| Crystal | Symmetry | Method | Remark | Energy of mixing from PbTe and PbS in the Fm-3m structure [meV/atom] |
|---|---|---|---|---|
| Pb4Te3S | Pm-3m | PW91 | doubtful: the cell and its end members may not have kept one structure | 55.95 |